Calculated properties

| Crystal | System | Functional | Remark | Result |
|---|---|---|---|---|
| pristine W(110) | inhibitor layer of butylphosphonic acid (bound by BuPO3H2 → PC4H10O3* + ½ H2), in-plane cell area 1.48 nm² | RPBE//r2SCAN+rVV10 | r2SCAN+rVV10 missed its lab check on layers' densities and losses; its electronic state is in doubt | mean reaction energy of the molecules added between 4.7 and 5.4 per nm² 0.96 eV; mean reaction energy of the molecules added between 5.4 and 6.1 per nm² 4.04 eV |
| a-Si₃N₄ surface bearing 4.3 NH₂ groups and 4.3 NH groups per nm² | Hf(NO3)4 adsorbed on a full inhibitor layer of acetic acid (bound by AcOH + NH2* → C2H3O2* + NH3; 4.3 per nm²), less one molecule per cell,, 1.16 nm² surface unit cell, gas-phase pressure of 10 Pa | transition-state theory on ωB97M-V//r2SCAN+rVV10 | not checked against measurements; one patch of a glass that a learned potential made; the slab has a lower form; with estimated vibrations | log10(equilibrium coverage) of the molecularly adsorbed species at 250 °C, as a fraction of sites and with reactions neglected -1.1 |
| ZB GaAs | silicon at the gallium position next to nitrogen at the arsenic position, defect charge of -1 | r²SCAN | such values missed their lab check, which had only other elements; one k-point can split like atoms by about 0.3 eV | ΔE_B(Ga 2p) relative to the perfect crystal (initial state, mean of 2 atoms 2.9 Å from the defect centre) -0.13 eV; initial-state shift in Ga 2p core-electron binding energy (ΔCEBE) from its perfect-crystal value, for a single atom 3.0 Å from the defect center -0.33 eV; ΔE_B(Ga 2p) relative to the perfect crystal (initial state, mean of 2 atoms 4.1 Å from the defect centre) -0.45 eV; ΔE_B(Ga 2p) relative to the perfect crystal (initial state, mean of 2 atoms 4.2 Å from the defect centre) -0.31 eV; ΔE_B(Ga 2p) relative to the perfect crystal (initial state, mean of 2 atoms 4.8 Å from the defect centre) 0.08 eV; initial-state shift in Ga 2p core-electron binding energy (ΔCEBE) from its perfect-crystal value, for a single atom 4.9 Å from the defect center -0.47 eV |
| gaseous HCOF | name: formyl fluoride | ωB97X-D3(BJ) | - | distance between C and O 1.177 angstrom; distance between C and H 1.097 angstrom; distance between C and F 1.344 angstrom; F–C–H angle 109 deg; F–C–O angle 123 deg; H–C–O angle 128 deg |
| ZrI3 adsorbed on Si-terminated ZrSi2(021) (axes c < a < b) | - | optB88-vdW//rev-vdW-DF2 | the same calculation in rev-vdW-DF2 missed its lab check on binding energies | adsorption free energy in the harmonic approximation at 200 °C and 10 Pa -2.47 eV; adsorption free energy in the harmonic approximation at 300 °C and 10 Pa -2.18 eV; adsorption free energy in the harmonic approximation at 400 °C and 10 Pa -1.90 eV |
| reaction RhCl₃* + AlI₂* → AlClI₂* + RhCl₂* on the Al/Rh-terminated RhAl(110) surface | - | rev-vdW-DF2 | this method missed its lab check; a pose with a barely broken bond is lower; close to its periodic image, so may depend on the cell's size | ΔE‡ from the separately adsorbed reactants 0.31 eV |
| cementite-type Co₃C | - | rev-vdW-DF2 | not checked against measurements | Δ_fG at T = 200 °C within the harmonic approximation 0.075 eV per atom; Δ_fG at T = 300 °C within the harmonic approximation 0.072 eV per atom; Δ_fG at T = 400 °C within the harmonic approximation 0.070 eV per atom |
| In-Ga-Zn oxide (amorphous, 2:2:1 metal atomic ratio) | O atom (bonded to 1 In and 2 Ga at 1.80 to 2.10 Å), sample 3, generated by quenching, no defect introduced | LAK on r2SCAN geometries | such values missed their lab check; a learned potential made the glass | ¹⁷O quadrupole coupling constant (C_Q) 4.52 MHz |
| HCOOH on amorphous SiO₂ bearing 2.1 nm⁻² –OSi(CH3)3 and 2.1 nm⁻² OH | intact molecule, surface coverage 0.69 nm^-2 | ωB97M-V//r2SCAN+rVV10 | not checked against measurements; distant slab atoms move, so it may depend on the cell's size; one small patch, and a learned potential made the glass; the surface is metastable, as it has a lower form; at best metastable, as a reacted form is lower in r2SCAN+rVV10 | adsorption energy E_ads (negative = exothermic) -0.66 eV |
| interstitial H in amorphous In-Ga-Zn oxide (In:Ga:Zn = 3:1:2) | charge -1, with H bonded to In at 1.79 Å, In at 2.06 Å, and 2.52 Å from the nearest O | r²SCAN | a learned potential made the glass; this method's wavenumbers just missed their lab check | highest hydrogen mode frequency, harmonic 1605 cm-1; net atomic charge of H from Bader analysis -0.43 e |
| free pair of neutral krypton and molybdenum atoms | lowest state found, impact parameter b = 0, vs. E_cm | scalar-relativistic MP2 | not checked against measurements; less sure, as one determinant describes the pair poorly | r_min at 3 eV 2.109 angstrom |
| gaseous AlMe2(acac)⁻ | doublet, anion of: (acetylacetonato)dimethylaluminium | ωB97X-D3(BJ) | - | zero-point energy correction 4.947 eV |
| the gas-phase reaction SiMe3Cl + NH3 → SiMe2Cl(NH2) + CH4 | - | transition-state theory on CCSD(T)//PBE0-D3(BJ) | not checked against measurements; the barrier from the reactants' complex may be much higher | log10(k_obs/s⁻¹) under pseudo-first-order conditions, 100 Pa co-reactant, 200 °C -23.5; log10(k_obs/s⁻¹) under pseudo-first-order conditions, 100 Pa co-reactant, 300 °C -19.0; log10(k_obs/s⁻¹) under pseudo-first-order conditions, 100 Pa co-reactant, 400 °C -15.7 |
| surface-bound HfI₃ on (210)-oriented HfSi (silicon termination, axial lengths b < c < a) | - | RPBE//rev-vdW-DF2 | the same calculation in rev-vdW-DF2 missed its lab check | E_ads (negative if bound) -2.81 eV; formation energy with Hf(s), HI(g) and H₂(g) as reference states -5.13 eV |
| the reaction 2 Co(CO)3(NO)(g) + 1/2 Si2Cl6(g) + 13/2 H2(g) → Co2Si(s) + 6 CO(g) + 3 HCl(g) + 2 NH3(g) + 2 H2O(g) | - | ωB97M-V with measured sublimation enthalpies and rev-vdW-DF2's formation energy of the solid | this method missed its lab check | reaction enthalpy at 298 K -6.22 eV |
| Si on W's site in amorphous WSi2 | mean over sites | RPBE on r2SCAN geometries | not checked against measurements; a learned potential made the glass; the glass settled further at some sites | energy of substitution with Si and W chemical potentials taken from the bulk elements 1.49 eV |